Formula & Space group & System & Theory & Remark & Result \\
\hline
monoclinic zirconia & P21/c & substitutional Y on the Zr site paired with F in an interstitial position (Y_Zr–F_i), charge state -2 & r2SCAN meta-GGA & such values missed their lab check, which had only other elements & initial-state Zr 3d BE shift vs. pristine bulk (one atom, 2.8 Å from defect center) -0.31 eV; initial-state Zr 3d BE shift vs. pristine bulk (one atom, 3.2 Å from defect center) -0.20 eV \\
the gas-phase protolysis WF6 + CH3CH2OH → W(CH3CH2O)F5 + HF & - & - & ωB97X-D3(BJ) & - & activation entropy at 298 K and 1 bar relative to the separated reactants on the singlet surface -161.8 J/(mol K); zero-point energy correction to the activation enthalpy from separated reactants (singlet pathway) -1.2 kJ mol⁻¹ \\
intermetallic PtAl & P213 & free-standing (100) slab, 4.88 nm thick,, thickness 40 atomic layers, two mixed Al/Pt surfaces, each cut 0.92 Å above the underlying Al/Pt layer & PBEsol on rescaled r2SCAN geometries & - & DOS at EF 0.131 states/(eV atom) \\
M-phase (P21/c) Hf0.5Zr0.5O2 (-111) film with 6 layers of metal ions and vacuum on both sides & - & Hf/Zr alternating plane by plane, clean surfaces, 1 substitutional Zn at Hf sites with 1 O vacancy in a 44 Å² lateral cell, dopants in the second cation layer from the surface & PBEsol on r2SCAN+rVV10 geometries & not checked against measurements & dissolution energy of wurtzite ZnO in the host, releasing monoclinic HfO2 1.709 eV per Zn; E_vac offset change vs. undoped film (dopant-side face − far face) -0.04 eV \\
polar orthorhombic (Pca21) Hf0.75Zr0.25O2 with Sc on 12.5% of the cation sites and compensating vacancies on 3.12% of the O sites & - & stress-free, one quasi-random Hf21Zr7Sc4O62 cell, uniform polarization reversal with oxygen crossing the cation planes, through Pbcm & HSE06 on r2SCAN+rVV10 geometries & not checked against measurements & energy barrier for polarization reversal 209.3 meV per formula unit \\
dissociation of adsorbed HF into adsorbed F and H on Si-terminated ZrSi2(021), lattice axes ordered c < a < b & - & - & r2SCAN+rVV10//rev-vdW-DF2 & not checked against measurements & reaction energy relative to isolated adsorbed species, without coadsorbate interactions -1.78 eV \\
bixbyite indium oxide & Ia-3 & substitutional Br on the O site (Br_O), charge +2, spin 1/2, about C1 symmetry, nucleus: O with 4 In at 2.27 to 2.54 Å and 1 Br at 2.36 Å, with the most spin & r2SCAN on HSE06 geometries & - & ¹⁷O quadrupolar coupling constant CQ -9.11 MHz; site spin magnetisation (Voronoi-cell integration) 0.565 electrons \\
low-cristobalite SiO2(101) carrying 4.9 single (Q³) SiOH groups per 100 Å² & - & reaction Y-O-H* + GaMe3 → Y-O-GaMe2* + CH4 (next cycle's ligand exchange; following O-H* + YCp3 → O-Y(C5H5)2* + CpH and then O-Y(C5H5)2* + H2O → O-Y(C5H5)(OH)* + CpH and then O-Y(C5H5)(OH)* + H2O → O-Y(OH)2* + CpH; the grafted Y is bonded to three O and one OH of the surface), in-plane supercell area of 1.63 nm² & r2SCAN+rVV10 & not checked against measurements; a surface group had already gained or lost an atom, unlike in the equation; the starting fragment isn't quite the equation's & initial-state adsorption energy ΔE_ads (negative if energetically favourable) -1.48 eV; ΔE from infinitely separated reactants to infinitely separated products -1.48 eV; reaction energy ΔEr before product desorption, referenced to the separated reactants -1.58 eV; desorption energy E_des of the gaseous product 0.09 eV \\
ordered Hf0.5Zr0.5O2 & Pc & substitutional Al on the Zr site paired with substitutional Ga on the Hf site (Al_Zr–Ga_Hf), polar orthorhombic phase, Hf and Zr in alternate (001) planes, charge -1, spin 1/2, about C1 symmetry, nucleus: Zr with 7 O at 2.01 to 2.42 Å, 2.42 Å from the atom with the most spin & HSE06 hybrid DFT & this charge is never the stable one; the isotropic part lacks core polarization & ⁹¹Zr dipolar hyperfine term T (A∥ = a_iso + 2T) 0.28 MHz \\
CO2 adsorbed on Rh(211) precovered with 7.5 O per nm² & - & 1.07 nm² cell & r2SCAN+rVV10//rev-vdW-DF2 & the same calculation in rev-vdW-DF2 missed its lab check on clean surfaces; the slab's lower magnetic state isn't used & adsorbate binding energy (negative = attractive) -0.41 eV \\
AlN(0001) surface with three F atoms per four surface Al atoms & - & C atom (bonded to 2 H, C and Zn, and to Al of the surface; C-C 1.57 Å, C-Zn 1.96 Å, C-surface Al 2.20 Å) of intact adsorbed ZnEt2, adsorbate coverage of 1.00 per nm² & r2SCAN ΔSCF on r2SCAN+rVV10 geometries & its lab check passed, but had no case like this; the slab has an unscreened polarization field; the slab's own field lowers the top's lines by roughly 0.55 eV against the substrate's; at best metastable, as a reacted form is lower; a bond of the surface opens & C 1s binding energy (referenced to the vacuum level of the adsorbate-free surface, calibrated to one measured line) 290.25 eV \\
H3O⁺-mediated Si–N hydrolysis in the SiN_x cluster model SiF3-NHSiF3 in aqueous acid & - & extra explicit waters: 3, etchant: 1 M, mechanism: associative & ωB97M-V/SMD//B3LYP-D4 & this method missed its lab check; probably too high, as the hydronium must stay beside the bond & electronic energy of INT3 (adduct) relative to the separated reactants -53.6 kJ mol⁻¹; electronic energy of the fourth saddle point (Si–N dissociation step) relative to the separated-reactant asymptote -45.4 kJ mol⁻¹; electronic energy of the product complex relative to the isolated reactants -55.6 kJ mol⁻¹ \\
AlSb (F-43m) with Si replacing 1.56% of the Sb atoms (2.7×10²⁰ cm⁻³) & - & r2SCAN+rVV10-optimized lattice of the undoped material, ordered uncharged dopants & r2SCAN meta-GGA & the same calculation in HSE06 missed its lab check & SOC correction to m*_opt for the undoped host with rigid bands filled to the same hole density 19 % \\
bare Pt(111) & - & O atom (bonded to O, and to 2 Pt of the surface) of intact adsorbed O2, coverage 0.94 per nm² & RPBE ΔSCF on r2SCAN+rVV10 geometries & not checked against measurements & shift in O 1s core ionisation energy (binding energy plus adsorbate-free surface work function) relative to oxygen attached to 2 H in H2O gas -2.94 eV \\
gas-phase dissociative ionization e⁻ + GaMe3(thf) → GaMe2(thf)⁺ + CH3 + 2 e⁻ & - & thf: tetrahydrofuran & PBE0-D3(BJ)//ωB97X-D3(BJ) & not checked against measurements & 0 K thermochemical limit for the reaction 7.88 eV \\
In_Si in Ti5Si3(0001) (Si/Ti-terminated, site depth 2.6 Å) & - & - & BEEF-vdW on rescaled rev-vdW-DF2 geometries & the same calculation in rev-vdW-DF2 missed its lab check on pure metals; reference state: run without spin, though it may be magnetic & energy change on moving the impurity to this site from an equivalent site 5.1 Å below the surface -0.08 eV \\
otherwise clean In0.25Ga0.75N(10-10) surface & - & reaction Mg(C5H5)2(g) + NH2* → NH(MgC5H5)* + C5H6(g) (exchange with a surface group; the two bonds swap partners) at a surface Ga atom, H on an adjacent N, 1.39 nm² surface cell & HSE06-D3(BJ)//r2SCAN+rVV10 & not checked against measurements; a higher saddle may lie on the way; a lower path may exist; crowded by its periodic images; one random arrangement of the alloy; the saddle covers only a later part of the step; the saddle covers only part of the step & reverse activation energy from the adsorbed products 0.51 eV \\
reaction Ti(N(CH3)2)3* → Ti(N(CH3)2)2* + N(CH3)2* on Si/Ti-terminated C54-TiSi2(131) (axes a < b < c) & - & - & harmonic transition-state theory on r2SCAN+rVV10//rev-vdW-DF2 & the same calculation in rev-vdW-DF2 missed its lab check on barriers & log10(kf/s⁻¹) at 200 °C -0.2; log10(kf/s⁻¹) at 300 °C 2.0; log10(kf/s⁻¹) at 400 °C 3.6; log10 of the site-normalized backward rate constant in s⁻¹ at unit coverages, 300 °C -0.9 \\
H2* → 2 H* on aluminum/iridium-terminated IrAl(110) precovered with 2.9 N(CH3)2* per square nanometre & - & in-plane cell area 1.02 nm² & harmonic transition-state theory on r2SCAN+rVV10//rev-vdW-DF2 & the same calculation in rev-vdW-DF2 missed its lab check on clean surfaces' barriers; the saddle is mainly another motion than the bond's breaking & log10(kf/s⁻¹) at 200 °C 10.6; log10(kf/s⁻¹) at 300 °C 10.8; log10(kf/s⁻¹) at 400 °C 11.0; log10 of the site-normalized backward rate constant in s⁻¹ at unit coverages, 300 °C -1.9; log10(reaction probability per collision from the gas) at 300 °C, site blocking by the layer ignored -1.1 \\
gallium antimonide & F-43m & cadmium on the gallium sublattice at the Ga-core 30° Shockley partial dislocation, Burgers vector 1/6⟨112⟩, line along ⟨110⟩, glide plane (111), core structure: glide set, with its core atoms paired along the line, one defect per 17.3 Å of line & HSE06 on r2SCAN geometries & the same calculation in r2SCAN missed its lab check in Si; includes the potential of a charged line, which depends on the cell; an electronic state is unsure & dislocation binding energy of the defect with charge -1, positive if attractive 0.18 eV \\
gas-phase reaction GeCl4 + HBr → GeBrCl3 + HCl & - & - & r2SCAN-D4//ωB97X-D3(BJ) & the same calculation in ωB97M-V missed its lab check on activation energies & enthalpy of activation at 298 K (singlet pathway, from separated reactants) 112.0 kJ mol⁻¹ \\
Al–N bond cleavage in Al(OH)F(H2O)-NHAl(OH)2(H2O) (a cluster model of AlN) by HCl in aqueous solution & - & 3 more waters included explicitly, 1 mol dm⁻³ etchant with its components already associated, metal first takes up the new ligand & PBE0-D3(BJ)/SMD//B3LYP-D4 & this method missed its lab check; the metal has fewer neighbors than in many solids, so may react far more easily than its film; the metal may hold too few waters; ωB97M-V's barriers on metals are below measured ones; forms with a further bridge, which can be much lower, were left out & Gibbs energy of activation at 25 °C taken as the largest increase from the reactants or any preceding minimum 84.4 kJ mol⁻¹; log10 of the reaction rate per bond in 1/s from the Eyring equation at 25 °C with the preassociated etchant complex at 1 M -2.0 \\
Ca-Sn codoped zincblende AlN with 16.7% and 16.7% of the cations replaced, respectively & - & fully relaxed Al32Ca8Sn8N48 supercell, one special quasi-random structure & r2SCAN+rVV10 & - & effective CN of Al 3.9; mean bond length around Al 1.908 Å; effective CN of Sn 4.0; mean bond length around Sn 2.069 Å; effective CN of Ca 4.0; mean bond length around Ca 2.265 Å \\
Mg→Rh substitution (Mg in place of Rh) at the Σ3 (111)[1-10] symmetric tilt GB in CsCl-structure RhAl & - & 0.61 nm² per solute atom & RPBE & not checked against measurements; the fracture surfaces are metastable & Rice-Wang ΔW_sep per solute, no solute migration to a better surface site after cleavage (< 0 embrittling) -0.95 eV \\
otherwise clean Si(111)-2×2 with adatoms & - & reaction F* + H* → HF(g) (recombinative desorption) at an adatom and the nearest rest atom (Si-F and Si-H), A = 1.54 nm² per surface cell & HSE06-D3(BJ)//r2SCAN+rVV10 & not checked against measurements & net reaction energy to the desorbed, separated products 2.89 eV; surface reaction energy excluding product desorption 2.50 eV; E_des of the gaseous product 0.39 eV \\
wet-etch step in which aqueous F⁻ breaks the Ge-Si bond of the SiGe cluster model GeH2(SiH3)-SiH3 & - & 1 further explicit water, etchant at 1 mol/L, direct path with no adduct & r2SCAN-D4/SMD//B3LYP-D4 & this method missed its lab check; with so few waters the barrier may be far off; ωB97M-V's barriers for Ge and SiGe are far above those from measured etch rates & Gibbs energy of activation at 25 °C taken as the largest increase from the reactants or any preceding minimum 130.4 kJ mol⁻¹; log10 of the pseudo-first-order Eyring rate constant per bond in s⁻¹ at 25 °C and 1 mol/L etchant -10.1 \\
a-Ga2O3 & - & one Ne atom, at one cell's bottleneck, in a ring of 4 Ga and 4 O atoms, centred 2.03 Å from the nearest atom of the undisturbed glass, closest contact Ne to O 2.20 Å & PBE0-D3(BJ) on r2SCAN+rVV10 geometries & not checked against measurements; a learned potential made the glass & activation energy for permeation, from the gas phase to the top of the easiest path through the glass 2.47 eV; diffusion barrier (highest point on the lowest-barrier path through the glass, relative to the lowest-energy site) 2.04 eV \\
O_i point defect near the interface of a-Al2O3 on a-InGa3Zn2O8 & - & distance to interface 1 = 5.4 Å, in a-Al2O3, local coordination 1 Al + 1 O at q = 0, 3 Al at q = -2 & TASK & one site in one model; the same calculation in HSE06 missed its lab check & (0/-2) charge transition level above the a-InGa3Zn2O8 VBM 0.81 eV \\
Mn4 on S-deficient monolayer MoS2 (freestanding, one S vacancy per 16 top S sites) & - & putative global minimum, unreacted with the surface & DFT (PBEsol) & the same calculation in r2SCAN+rVV10 missed its lab check; each separated part has a vacancy of its own & energy gain per atom on clustering of isolated adatoms (positive if clustering is favorable) -0.73 eV; energy cost of dividing into two surface-bound clusters with 2 and 2 atoms 0.73 eV \\
O vacancy near the interface of orthorhombic Hf0.5Zr0.5O2(100) on amorphous Al2O3 & - & distance to interface 2 = 1.0 Å, in a-Al2O3, nearest neighbors 2 × Al, 1 × Zr & HISS & one site in one model; a lower structure may be missing; the same calculation in HSE06 missed its lab check & Et − EV (+2/+1, o-Hf0.5Zr0.5O2) 4.02 eV \\
theta-alumina & - & missing Al atom paired with H in an interstitial position (v_Al–H_i), Cs-symmetric defect, net charge -1 & RPBE at r2SCAN's lattice & - & hydrogen–oxygen bond distance in the defect center 0.976 Å; d(H···O) from the defect H to the closest acceptor it faces 2.106 Å \\
loss of one H atom from adsorbed HCOOH to the Ir(111) surface, leaving HCOO* and H*, at a PF3 precoverage of 2.9 per nm² & - & in-plane cell area 1.03 nm² & rev-vdW-DF2 & this method missed its lab check on clean surfaces' barriers; any barrier to entering the layer is left out & transition-state level on the energy profile, with the gas-phase reactant as zero -0.36 eV \\